With GGA-PBEsol, we obtain for TlInZn<sub>2</sub>Bi<sub>2</sub> in No. 8 an average nearest-neighbor distance at the 12-coordinate Zn site of 3.350 Å.